Computed values

r2SCAN+D3(BJ) run on ZrSn₃Se₈ in P2/m, no. 10, In on the Sn site (site 1 of 2), 1 in 9 finished: ΔE_sub = 0.32 eV
optB88-vdW run on ordered HgSe₀.₅Te₀.₅ in Pmn2₁, no. 31, (110) face, 12.0 Å film (remark: doubtful: the cells may differ in a second way, such as a distortion that only some of them made, so their differences needn't come from the stated change) finished: calculated band gap Eg = 1.12 eV